DFT results

We ran r²SCAN on MgZr2Al (space group P4/mmm) and found that its lattice parameter a is 3.020 angstrom and its c lattice constant is 9.153 angstrom.